Calculated properties

When 2H-MoSe2:N (P63/mmc, [N] = 3.2×10²⁰ cm⁻³, 1% of Se sites) (bulk layered structure, periodically repeated neutral impurities, r2SCAN+rVV10 lattice of the pure host, spin-orbit coupling not included) is calculated with TASK on r²SCAN+rVV10 geometries (remark: not checked against measurements; its carriers are neither clearly free nor bound), the shift of the conduction band edge on doping (aligned at the host's cores) is 0.025 eV, the spectral weight kept by the conduction band edge is 94 %, the share of the conduction band edge on N is 0.0 % and the spin splitting of the conduction band edge (minority minus majority) is 0.009 eV.
We ran LAK on r²SCAN geometries on C-doped InAlP2 (P-4m2, 1.4×10²¹ cm⁻³, 12.5% of Al sites substituted) (ordered alloy, neutral dopant supercell, cell not relaxed after doping (undoped r2SCAN lattice), m site, no spin-orbit) (remark: not checked against measurements; another form is close in energy, and other methods may prefer it) and found that its shift of the conduction band edge on doping (aligned at the host's cores) is 0.146 eV, its spectral weight kept by the conduction band edge is 62 %, its share of the conduction band edge on C is 1.1 % and its spin splitting of the conduction band edge (minority minus majority) is 0.084 eV.
We ran LAK on r²SCAN+rVV10 geometries on 2H-WSe2:N (P63/mmc, [N] = 3.2×10²⁰ cm⁻³, 1% of Se sites) (bulk layered structure, periodically repeated neutral impurities, r2SCAN+rVV10 lattice of the pure host, spin-orbit coupling not included) (remark: not checked against measurements; its carriers are neither clearly free nor bound) and found that its shift of the conduction band edge on doping (aligned at the host's cores) is 0.033 eV, its spectral weight kept by the conduction band edge is 96 %, its share of the conduction band edge on N is 0.1 % and its spin splitting of the conduction band edge (minority minus majority) is 0.012 eV.
When cubic BN (F-43m) doped with Ge on 6.25% of the N sites (5.3×10²¹ cm⁻³) (neutral dopant in a -43m configuration, repeated periodically, cell clamped at the dopant-free r2SCAN lattice, SO coupling ignored) is calculated with LAK on r²SCAN geometries (remark: not checked against measurements; another form is close in energy, and other methods may prefer it; its carriers are neither clearly free nor bound), the shift of the conduction band edge on doping (aligned at the host's cores) is 0.057 eV, the spectral weight kept by the conduction band edge is 93 %, the share of the conduction band edge on Ge is 7.7 % and the spin splitting of the conduction band edge (minority minus majority) is 0.067 eV.